Simulation summary

* cubic AuPtNb₆ in Pm3̄: PBE+SOC density of states N(E) averaged over approximately E_F ± 0.2 eV 1.200 states/eV per atom
* orthorhombic Si₅C₄Ge in Imm2, -2.25% biaxial strain in the (001) plane, other dimensions held: DFT-LDA density of states N(E) averaged over approximately E_F ± 0.2 eV 0.088 states/eV per atom
* B11 AgTi: TPSS density of states N(E) averaged over approximately E_F ± 0.2 eV 0.477 states/eV per atom
* NiAgAl2 in R-3m: revTPSS (remark: doubtful) density of states N(E) averaged over approximately E_F ± 0.2 eV 0.354 states/eV per atom
* orthorhombic MoWVSi₆ in Fmm2: r²SCAN density of states N(E) averaged over approximately E_F ± 0.2 eV 0.316 states/eV per atom
* tetragonal Pd₂NdSi₂ in I4/mmm, +2.4% biaxial strain in the (001) plane, other dimensions held: WC density of states N(E) averaged over approximately E_F ± 0.2 eV 3.449 states/eV per atom, spin polarisation in the vicinity of the Fermi level 81.76 %, largest atomic spin magnetic moment 3.223 Bohr magnetons
* Fe₂SeTe, two-dimensional crystal: GGA-PBE (remark: doubtful) density of states N(E) averaged over approximately E_F ± 0.2 eV 0.405 states/eV per atom, spin polarisation in the vicinity of the Fermi level -30.11 %
* PtGeSTe in R3m: WC density of states N(E) averaged over approximately E_F ± 0.2 eV 0.510 states/eV per atom, average Fermi velocity 8.351 10⁵ m/s
* β′-ZnAg in Pm3̄m: GGA-PBEsol density of states N(E) averaged over approximately E_F ± 0.2 eV 0.235 states/eV per atom, average Fermi velocity 14.22 10⁵ m/s
* monoclinic Ga₂In₂P₃Sb in Pm, on the lattice of In2Ga2As3Sb: GGA-PBEsol (remark: doubtful) density of states N(E) averaged over approximately E_F ± 0.2 eV 0.020 states/eV per atom
* orthorhombic NiAg₂Ir in Pmm2, at 12 GPa: GGA-PBE density of states N(E) averaged over approximately E_F ± 0.2 eV 0.889 states/eV per atom
* monoclinic HfCaH₆ in C2/m: GGA-PBEsol (remark: doubtful) density of states N(E) averaged over approximately E_F ± 0.2 eV 0.026 states/eV per atom
* NaHgP in P4/nmm: GGA-PBE (remark: doubtful) density of states N(E) averaged over approximately E_F ± 0.2 eV 0.044 states/eV per atom
* rhombohedral SnCdPbTe₄ in R3m, -1.5% uniaxial strain along [0001]: rev-vdW-DF2 density of states N(E) averaged over approximately E_F ± 0.2 eV 0.583 states/eV per atom
* tetragonal NiFe₇ in P4/mmm, +1.5% shear strain between [110] and [001]: GGA-PBE density of states N(E) averaged over approximately E_F ± 0.2 eV 1.097 states/eV per atom, spin polarisation in the vicinity of the Fermi level -17.59 %, largest atomic spin magnetic moment 2.685 Bohr magnetons, strain energy 0.637 meV/atom, τ_shear 1.264 GPa
* orthorhombic Ti₃TaSi₄ in Pmmm, +3% biaxial strain in the (001) plane: r²SCAN density of states N(E) averaged over approximately E_F ± 0.2 eV 0.567 states/eV per atom, strain energy 11.83 meV/atom, mean biaxial stress (tension positive) 4.209 GPa
* monoclinic Hf₂SeTe₃ in Pm: PW91 (remark: doubtful) density of states N(E) averaged over approximately E_F ± 0.2 eV 0.146 states/eV per atom
* NiAs-type chromium monotelluride: GGA-PBE density of states N(E) averaged over approximately E_F ± 0.2 eV 0.558 states/eV per atom, average Fermi velocity 3.750 10⁵ m/s, spin polarisation in the vicinity of the Fermi level 41.73 %, largest atomic spin magnetic moment 3.361 Bohr magnetons [measured: ordered moment 2.45 μB (NiAs type, for Cr)]
* NiAs-type TiSe in P63/mmc: PW91 density of states N(E) averaged over approximately E_F ± 0.2 eV 0.655 states/eV per atom, average Fermi velocity 2.531 10⁵ m/s
* hexagonal MnNbSi in P6̄2m, -1.5% biaxial strain in the (0001) plane: GGA-PBEsol density of states N(E) averaged over approximately E_F ± 0.2 eV 0.697 states/eV per atom, spin polarisation in the vicinity of the Fermi level 21.86 %, largest atomic spin magnetic moment 0.773 Bohr magnetons, strain energy 4.817 meV/atom, mean biaxial stress (tension positive) -3.822 GPa
* AuIn2 in Fm-3m, +1% biaxial strain in the (001) plane: GGA-PBEsol density of states N(E) averaged over approximately E_F ± 0.2 eV 0.351 states/eV per atom, average Fermi velocity 11.31 10⁵ m/s, strain energy 1.242 meV/atom, mean biaxial stress (tension positive) 0.963 GPa
* Zr2AlN in P63/mmc, +0.8% biaxial strain in the (0001) plane: GGA-PBEsol density of states N(E) averaged over approximately E_F ± 0.2 eV 0.381 states/eV per atom, strain energy 1.700 meV/atom, mean biaxial stress (tension positive) 2.268 GPa
* tetragonal In₂NiCo in P4/mmm, +2% biaxial strain in the (100) plane: GGA-PBE density of states N(E) averaged over approximately E_F ± 0.2 eV 0.565 states/eV per atom, average Fermi velocity 4.606 10⁵ m/s, spin polarisation in the vicinity of the Fermi level 0.62 %, largest atomic spin magnetic moment 0.514 Bohr magnetons
* cubic Mo₂Ni in Fm3̄m: r²SCAN density of states N(E) averaged over approximately E_F ± 0.2 eV 1.212 states/eV per atom, average Fermi velocity 3.659 10⁵ m/s